DFT results

Crystal & Space group & Case & Method & ΔE_sub [eV] \\
\hline
C4Hf5N2Zr & P3m1, No. 156 & point defect Cl_C (site 1 of 4), 1 in every 16 substituted & DFT (PBEsol) & 2.68 \\